First-principles data

We ran DFT-HSE06 on the (100) surface of Cs2WS4 (Pnma) (ending in CsS2 over S, half a plane of W and CsS, from the bulk band edges) and found that its EA is 3.21 eV.

We ran DFT-HSE06 on the (001) surface of Ba2TiO4 (P21/c) (ending in Ba over O, from the bulk band edges) and found that its EA is -0.69 eV.